Crystal  Symmetry  Functional  Remark  Heat of formation [eV atom⁻¹]
Al1 Ga3 N4  Pmm2  rVV10  doubtful: it includes the strain energy of another functional's geometry  -0.75
Al2 Ga1 In1 O6  R3m  DFT-r2SCAN  -  -2.51
Mg3Y2Zr  P4/mmm  DFT (LDA)  -  -0.02
Cs1 In1 Te1  P3m1  MS2  -  -0.57